Sc2ZrO (P6_3/mmc) by SevenNet-l3i5 (machine-learned potential) (remark: doubtful: it relaxed to a cell whose proportions differ from the given one's by over 8%) => min. optical phonon freq. at Γ (imag. as negative) -88.49 cm^-1
strontium peroxide (Cmcm), K_Sr, 1 out of 12 by DFT-r2SCAN => unit cell dimension a 5.206 Å, unit-cell edge length b 8.248 Å, cell length c 4.919 Å, mean distance between the dopant and its 8 nearest neighbours 2.662 Å, relative variation of the volume per atom 1.300 %
Fe3PtPd2Ni2 (Cm), neutral Pd_Fe (next to 2 Fe, 4 Ni, 4 Pd and 2 Pt), 32-atom host supercell by DFT-r2SCAN => DOS within ~0.4 eV of EF 0.700 states/eV per atom, degree of spin polarisation around EF -59.55 %, total spin moment ms of the cell 43.45 μ_B, largest on-site spin moment 3.317 μ_B
MgMo4Ir5 (P4/mmm) by DFT-PBEsol (remark: doubtful) => DOS within ~0.4 eV of EF 0.656 states/eV per atom